Task: estimate the DFT-PBEsol result for Nb-doped Σ13 (510)[001] symmetric tilt grain boundary in bcc Mo (one solute atom per 0.76 nm²) (remark: the same calculation in r2SCAN missed its lab check).
Answer: segregation energy at the preferred site with respect to the substitutional position in bulk Mo (negative = exothermic) -0.42 eV